Simulation summary

[r²SCAN] Sn2SiGe5 (space group Cm), +1% (001) biaxial strain: longest center-to-vertex distance in the Sn coordination polyhedron = 2.667 angstrom, strain perpendicular to the (001) plane = -0.586 %
[LDA] LiBeP (space group P4/nmm), +1.5% uniaxial strain along [001]: theoretical band-gap energy = 1.48 eV
[HSE] NiSiO3 (space group R-3): theoretical band-gap energy = 5.07 eV
[HLE17] B4PAs2Sb (space group R3m): harmonic average of the effective mass of holes over crystal directions = 0.307 m0
[GGA-PBEsol] Ti4TaWAl6 (space group C2/m): average volume per atom = 15.7 Å3/atom
[rSCAN] Ta4VC2N3 (space group P3m1): electronic density of states near the Fermi level (within about 0.2 eV) = 0.471 states/eV per atom
[HISS+SOC] Ba2P (space group Fm-3m): electronic density of states near the Fermi level (within about 0.2 eV) = 0.472 states/eV per atom, average electron speed at the Fermi level = 4.857 10⁵ m/s, shear modulus (VRH average) = 14.56 GPa, VRH-averaged elastic modulus E = 37.96 GPa, elastic stiffness constant C11 = 66.42 GPa, elastic stiffness constant C12 = 15.07 GPa
[PET-MAD-S 1.6 (machine-learned potential)] Cs3NaAu4 (space group Pm-3m): average volume per atom = 41.9 Å3/atom